compound & symmetry & system & method & remark & result \\
\hline
diamond cubic Si & - & substitutional Au impurity neighboring an interstitial O atom (Au_Si–O_i), spin-polarized, total moment 1 μB at charge state 0 and 0 μB at charge state -1 & HISS & such barriers missed their lab check, and real ones can be far lower & classical capture barrier from the configuration-coordinate curves (electron capture at charge 0) 0.38 eV; Marcus capture barrier (electron capture at charge 0) 0.30 eV; Marcus capture barrier (hole capture at charge -1) 0.93 eV \\
monoclinic O2Zr & P2_1/c & Ga atom occupying a Zr lattice site (GaZr), spin-polarized, total moment 1 μB at charge state 0 and 0 μB at charge state -1 & DD-r²SCAN & the same atoms are lower as another defect; the host also self-traps holes; from an extrapolated curve; such barriers missed their lab check, and real ones can be far lower & classical capture barrier from the configuration-coordinate curves (hole capture at charge -1) 0.00 eV; Marcus capture barrier (hole capture at charge -1) 0.00 eV \\
beta-N4Si3 & - & Hf atom occupying a Si lattice site neighboring an interstitial O atom (Hf_Si–O_i), spin-polarized, total moment 0 μB at charge state 0 and 1 μB at charge state -1 & HSE06 & a lower electronic state was found; one charge is never the lowest (negative U); the carrier changes its orbital on the way; one vibration describes it poorly; from an extrapolated curve; such barriers missed their lab check, and real ones can be far lower & classical capture barrier from the configuration-coordinate curves (electron capture at charge 0) 0.11 eV \\
CaF2 & Fm-3m & interstitial H atom (H_i), spin-polarized, total moment 1 μB at charge state 0 and 0 μB at charge state -1 & HSE06 & one charge is never the lowest (negative U); such barriers missed their lab check, and real ones can be far lower & classical capture barrier from the configuration-coordinate curves (electron capture at charge 0) 0.34 eV; Marcus capture barrier (electron capture at charge 0) 0.31 eV; classical capture barrier from the configuration-coordinate curves (hole capture at charge -1) 1.56 eV; Marcus capture barrier (hole capture at charge -1) 1.49 eV \\
beta-Ga2O3 & C2/m & P atom occupying an O lattice site (PO), 3-fold Ga-coordinated O site, mean distance 1.91 Å, total magnetic moment 1 μB for q = 0 and 0 μB for q = -1 & HISS & one charge is never the lowest (negative U); such barriers missed their lab check, and real ones can be far lower & classical capture barrier from the configuration-coordinate curves (electron capture at charge 0) 0.10 eV; Marcus capture barrier (electron capture at charge 0) 0.09 eV \\
wurtzite GaN & P63mc & Li on Ga's site next to Sc on Ga's site, net spin 2 μB at charge 0 and 1 μB at charge -1 & r2SCAN & the spin is unsure; from an extrapolated curve; such barriers missed their lab check, and real ones can be far lower & classical capture barrier from the configuration-coordinate curves (hole capture at charge -1) 0.00 eV; Marcus capture barrier (hole capture at charge -1) 0.00 eV \\
hexagonal La2O3 & P-3m1 & Ge atom occupying a La lattice site (GeLa), spin-polarized, total moment 1 μB at charge state -2 and 0 μB at charge state -3 & HISS & one charge is never the lowest (negative U); it has rearranged away from the named sites; such barriers missed their lab check, and real ones can be far lower & classical capture barrier from the configuration-coordinate curves (electron capture at charge -2) 0.00 eV; Marcus capture barrier (electron capture at charge -2) 0.00 eV \\
CuAu-I ordered As2GaIn & - & Ru atom occupying a Ga lattice site (RuGa), spin-polarized, total moment 0 μB at charge state +1 and 1 μB at charge state 0 & DD-r²SCAN & such barriers missed their lab check, and real ones can be far lower & classical capture barrier from the configuration-coordinate curves (electron capture at charge +1) 0.00 eV; Marcus capture barrier (electron capture at charge +1) 0.00 eV; classical capture barrier from the configuration-coordinate curves (hole capture at charge 0) 0.15 eV; Marcus capture barrier (hole capture at charge 0) 0.15 eV \\
alpha-Al2O3 & - & vanadium atom occupying an Al lattice site, spin-polarized, total moment 0 μB at charge state +2 and 1 μB at charge state +1 & HISS & such barriers missed their lab check, and real ones can be far lower & classical capture barrier from the configuration-coordinate curves (hole capture at charge +1) 0.00 eV; Marcus capture barrier (hole capture at charge +1) 0.00 eV \\
bixbyite In2O3 & Ia-3 & Ga on In's site next to a vacancy of In, on the In site with 6 O neighbours at a mean 2.19 Å and the In site with 6 O neighbours at a mean 2.19 Å, net spin 1 μB at charge 0 and 0 μB at charge -1 & HISS & such barriers missed their lab check, and real ones can be far lower & classical capture barrier from the configuration-coordinate curves (electron capture at charge 0) 0.09 eV; Marcus capture barrier (electron capture at charge 0) 0.09 eV \\
monoclinic HfO2 & P21/c & Nb on Hf's site next to interstitial H, net spin 1 μB at charge -1 and 2 μB at charge -2, in a metastable form at charge -1 & DD-r²SCAN & the pair isn't bound at some charges; such barriers missed their lab check, and real ones can be far lower & classical capture barrier from the configuration-coordinate curves (electron capture at charge -1) 0.06 eV; Marcus capture barrier (electron capture at charge -1) 0.06 eV \\
ZB InP & - & Cu atom occupying an In lattice site (CuIn), spin-polarized, total moment 2 μB at charge state 0 and 1 μB at charge state -1 & DD-r²SCAN & from an extrapolated curve; such barriers missed their lab check, and real ones can be far lower & classical capture barrier from the configuration-coordinate curves (hole capture at charge -1) 0.22 eV \\